DFT results

With HSE06 on r2SCAN+rVV10 geometries, we obtain for a free-standing (110) film of 8 cation layers cut from monoclinic (P21/c) ZrO2 (at -1.5% biaxial strain, bare) (remark: not checked against measurements) a surface formation energy (mean of both faces, relative to the equally strained crystal) of 1.42 J m⁻², a total energy minus that of the strain-free bulk P21/c structure of 434.7 meV per cation, an E_bulk(parent crystal, same strain) − E_bulk(monoclinic P21/c, unstrained) of 19.4 meV per cation and an unsigned vacuum potential jump ΔV_vac between opposite faces of 0.00 eV.
With HSE06 on r2SCAN+rVV10 geometries, we obtain for an m-Hf₀.₅Zr₀.₅O₂ (1̄01) slab in vacuum (P21/c, 7 cation layers) (Hf and Zr in alternate planes, bare) (remark: not checked against measurements) a surface formation energy (mean of both faces) of 1.42 J m⁻², an energy with respect to the bulk monoclinic (P21/c) phase of 443.1 meV per cation and an unsigned vacuum potential jump ΔV_vac between opposite faces of 0.01 eV.
With r2SCAN on r2SCAN+rVV10 geometries, we obtain for an isolated MgO(110) slab of 3 cation planes built from the B1 (Fm-3m) phase (bare) (remark: not checked against measurements) a surface formation energy (mean of both faces) of 2.65 J m⁻², an energy relative to the bulk rock salt (Fm-3m) phase of 1364.8 meV per cation and an unsigned vacuum potential jump ΔV_vac between opposite faces of 0.00 eV.
With r2SCAN+rVV10, we obtain for a freestanding HfO₂ membrane with (100) faces and 6 cation layers, derived from the polar oIII polymorph (Pca2_1) (polar axis c, with 1 H2O taken up on each face per 25 Å² cell) (remark: this method missed its lab check) a surface formation energy (mean of both faces, relative to the crystal and free H2O at 0 K) of 0.60 J m⁻² and an E_ads per H₂O on the clean slab (negative if exothermic) of -2.191 eV.